DFT results

* α-cristobalite SiO2(101) slab bearing 4.9 single silanols (≡Si-OH) per square nanometer of surface, loss peak (mostly the O-H stretch of hydrogen-bonded OH bonded to Si; the higher in wavenumber of 2 such) in the infrared difference spectrum (after less before, reacting groups only, field normal to the surface, 20 cm-1 line width) of the step B-O-H* + HfCl4 → B-O-HfCl3* + HCl (earlier: BCl3 binds at O-H and loses Cl as HCl, then H2O replaces the grafted group's Cl with OH, releasing HCl (twice)), 1.6 nm² cell: r2SCAN+rVV10 (remark: such values missed their lab check in r2SCAN+rVV10; the product may have lower forms) harmonic wavenumber 3593 cm-1